Simulation summary

Hf<sub>2</sub>Y in R-3m by PET-MAD-S 1.6 (machine-learned potential) → enthalpy of formation 0.11 eV/atom
ordered Ti<sub>0.5</sub>Zr<sub>0.5</sub>N in P-6m2 by PET-OMat-S (machine-learned potential) → enthalpy of formation -1.66 eV/atom
RuNbN<sub>2</sub> in P4/mmm by LDA (remark: doubtful: it includes the strain energy of another functional's geometry) → enthalpy of formation -0.51 eV/atom
InGa<sub>3</sub>Al<sub>2</sub>N<sub>6</sub> in Cm, +1% biaxial strain parallel to (001) by GGA-PBE → mean atomic volume 12.2 Å³ per atom
ordered Ge<sub>0.75</sub>Si<sub>0.25</sub> in Pmn2<sub>1</sub> by GFN1-xTB (tight binding) (remark: doubtful: the gap is so narrow that the bands may be crossed or inverted) → calculated minimum direct band gap 0.228 eV
EuFe<sub>6</sub>Co<sub>6</sub>C<sub>6</sub> in R-3m by PBE+U → largest local spin magnetic moment μ<sub>spin</sub> 6.680 μB
InGa2N3 in Imm2 by GGA-PBEsol → mean atomic volume 12.6 Å³ per atom
HfWTi<sub>2</sub>O<sub>8</sub> in Cmmm by CHGNet 0.3.0 (machine-learned potential) → mean atomic volume 11.6 Å³ per atom